Calculated properties

At the r2SCAN+rVV10 level, 2H-WS2 (P6_3/mmc) shows a lowest q = 0 optical phonon frequency ν_opt (minus sign if imaginary) of 24.93 1/cm.
According to GFN1-xTB (tight binding), AlB5As6 (Amm2) has a lowest q = 0 optical phonon frequency ν_opt (minus sign if imaginary) of -267.7 1/cm.
At the PET-OMAD-S (machine-learned potential) level, Y2Sc3N5 (R-3m) shows a lowest q = 0 optical phonon frequency ν_opt (minus sign if imaginary) of 102.4 1/cm.
According to SevenNet-l3i5 (machine-learned potential), hexagonal K3Sb (+1% isotropic strain within the (0001) plane) has a lowest q = 0 optical phonon frequency ν_opt (minus sign if imaginary) of 30.33 1/cm.
At the PBE+D3(BJ) level, Ga2TeSe (P3m1) shows a lowest q = 0 optical phonon frequency ν_opt (minus sign if imaginary) of 20.96 1/cm.
According to DFT (PBEsol), stannite Cu2HgGeS4 (I-42m) (+1.5% biaxial strain in the (001) plane) has a lowest q = 0 optical phonon frequency ν_opt (minus sign if imaginary) of 43.91 1/cm.
According to PET-OMat-S (machine-learned potential), PtIrGeSi (Pmn2_1) has a lowest q = 0 optical phonon frequency ν_opt (minus sign if imaginary) of 60.61 1/cm.
According to optB88-vdW, SnSiC2 (R3m) has a lowest q = 0 optical phonon frequency ν_opt (minus sign if imaginary) of 170.8 1/cm.
At the DFT (PBEsol) level, YGaO3 (C2/m) shows a lowest q = 0 optical phonon frequency ν_opt (minus sign if imaginary) of 112.1 1/cm.
At the DFT (PBEsol) level, hcp Ir (P63/mmc) shows a lowest q = 0 optical phonon frequency ν_opt (minus sign if imaginary) of 127.4 1/cm.
At the PW91 level, B2 TiRu (Pm-3m) (+2.4% uniaxial strain along [110], other dimensions held) shows a lowest q = 0 optical phonon frequency ν_opt (minus sign if imaginary) of 193.1 1/cm.
According to SevenNet-l3i5 (machine-learned potential), ordered CuSn0.5Ge0.5O3 (R3) has a lowest q = 0 optical phonon frequency ν_opt (minus sign if imaginary) of 97.17 1/cm.
According to PET-OMat-S (machine-learned potential), an ultrathin sheet of ordered In0.5Ga0.5Se (uniaxial strain of -0.8% in the sheet plane, transverse to the shortest primitive vector) has a lowest q = 0 optical phonon frequency ν_opt (minus sign if imaginary) of 40.47 1/cm.
At the PET-OMAD-S (machine-learned potential) level, ordered Cd0.5Zn0.5Se0.5Te0.5 (P3m1) (+0.8% uniaxial deformation along [11-20]) shows a lowest q = 0 optical phonon frequency ν_opt (minus sign if imaginary) of 35.63 1/cm.
At the PET-OMAD-S (machine-learned potential) level, MoTi3Si2Ge2 (Pmm2) shows a lowest q = 0 optical phonon frequency ν_opt (minus sign if imaginary) of 104.6 1/cm.
According to PET-MAD-S 1.6 (machine-learned potential), ordered Ta0.5Nb0.5AsO5 (Pm) has a lowest q = 0 optical phonon frequency ν_opt (minus sign if imaginary) of -146.6 1/cm.